Crystal; System; Theory; Remark; Hf 4f binding-energy shift excluding final-state screening, referenced to the average inside monoclinic HfO₂ without the defect [eV]
monoclinic HfO₂(001)/amorphous SiO₂ stack; "Hf atom (bonded to 6 O at 1.90 to 2.64 Å; 2.5 Å from the defect's centre; 0.8 Å into the monoclinic HfO2 from the interface) at an O vacancy (charge +1; spin moment 1 μB; 2.6 Å into the monoclinic HfO2 from the interface) in a stack"; PBEsol ΔSCF on HSE06 geometries; "atoms' shifts narrowly missed their lab check; one small model of the interface; the frozen core made Hf's shifts 21% too large in test molecules"; -0.09